We ran harmonic transition-state theory on RPBE//rev-vdW-DF2 on the carbon-depositing step CH2CC* → CH2C* + C* on the (0001) face of ruthenium and found that its log10 of the forward rate coefficient in s⁻¹ at 200 °C is 2.1, its log10 of the forward rate coefficient in s⁻¹ at 300 °C is 4.0, its log10 of the forward rate coefficient in s⁻¹ at 400 °C is 5.3 and its log10 of the reverse rate constant in s⁻¹ at 300 °C, per site at unit coverages is -0.3.
When loss of a C atom from CH3C* to the Hf/N-terminated HfN(100) surface, leaving CH3* + C* is calculated with harmonic transition-state theory on rev-vdW-DF2 (remark: this method missed its lab check on barriers; the program warned about an electronic state), the log10 of the forward rate coefficient in s⁻¹ at 200 °C is -0.5, the log10 of the forward rate coefficient in s⁻¹ at 300 °C is 2.0, the log10 of the forward rate coefficient in s⁻¹ at 400 °C is 3.7 and the log10 of the reverse rate constant in s⁻¹ at 300 °C, per site at unit coverages is -1.1.
When the reaction CH2OH* → CHOH* + H* on Al/Ni-terminated NiAl(110) is calculated with harmonic transition-state theory on RPBE//rev-vdW-DF2, the log10 of the forward rate coefficient in s⁻¹ at 200 °C is 4.2, the log10 of the forward rate coefficient in s⁻¹ at 300 °C is 5.7, the log10 of the forward rate coefficient in s⁻¹ at 400 °C is 6.7 and the log10 of the reverse rate constant in s⁻¹ at 300 °C, per site at unit coverages is 9.1.
We ran harmonic transition-state theory on RPBE//rev-vdW-DF2 on the dissociation of adsorbed CH2C(C)OH into adsorbed CHC(C)OH and H on Ir(211) and found that its log10 of the forward rate coefficient in s⁻¹ at 200 °C is 13.0, its log10 of the forward rate coefficient in s⁻¹ at 300 °C is 13.1, its log10 of the forward rate coefficient in s⁻¹ at 400 °C is 13.1 and its log10 of the reverse rate constant in s⁻¹ at 300 °C, per site at unit coverages is 4.7.
When the reaction MoBr4* + Si* → MoBr3* + SiBr* on Mo/Si-terminated tetragonal MoSi2(110) is calculated with harmonic transition-state theory on optB88-vdW//rev-vdW-DF2 (remark: the same calculation in rev-vdW-DF2 missed its lab check on barriers), the log₁₀(k1/s⁻¹), forward step, per site with θ = 1 for each adsorbed reactant, T = 200 °C is 2.1, the log₁₀(k1/s⁻¹), forward step, per site with θ = 1 for each adsorbed reactant, T = 300 °C is 4.1, the log₁₀(k1/s⁻¹), forward step, per site with θ = 1 for each adsorbed reactant, T = 400 °C is 5.4 and the log10 of the reverse rate constant in s⁻¹ at 300 °C, per site at unit coverages is 10.0.
We ran harmonic transition-state theory on rev-vdW-DF2 on the dissociation of adsorbed SiH2F into adsorbed SiH2 and F on W(110) (remark: this method missed its lab check on barriers) and found that its log10 of the forward rate coefficient in s⁻¹ at 200 °C is 5.3, its log10 of the forward rate coefficient in s⁻¹ at 300 °C is 6.6, its log10 of the forward rate coefficient in s⁻¹ at 400 °C is 7.5 and its log10 of the reverse rate constant in s⁻¹ at 300 °C, per site at unit coverages is 8.0.
We ran harmonic transition-state theory on RPBE//rev-vdW-DF2 on *MoO2F2 → *MoOF2 + *O on Mo(110) predosed with hydrogen to 10.7 atoms nm⁻² (lateral cell area: 1.12 nm²) (remark: only an estimate, as no saddle converged; may be too fast, as any rise to the separated fragments isn't counted) and found that its log10 of the forward rate coefficient in s⁻¹ at 200 °C is 10.1, its log10 of the forward rate coefficient in s⁻¹ at 300 °C is 10.7, its log10 of the forward rate coefficient in s⁻¹ at 400 °C is 11.0 and its log₁₀ of the reaction probability per gas-surface collision at 300 °C, without blocking by the layer is 0.0.
We ran harmonic transition-state theory on optB88-vdW//rev-vdW-DF2 on bond cleavage in MoOBr2* yielding MoOBr* and Br* on the Mo/N-terminated (001) facet of β-phase Mo2N (remark: the same calculation in rev-vdW-DF2 missed its lab check on barriers) and found that its log10 of the forward rate coefficient in s⁻¹ at 200 °C is 9.2, its log10 of the forward rate coefficient in s⁻¹ at 300 °C is 9.8, its log10 of the forward rate coefficient in s⁻¹ at 400 °C is 10.3 and its log10 of the reverse rate constant in s⁻¹ at 300 °C, per site at unit coverages is 1.4.